DFT results

Formula  Symmetry  Method  net spin moment [μ_B/atom]
silver magnesium indium telluride AgMg2InTe4  #111  r2SCAN meta-GGA  0.00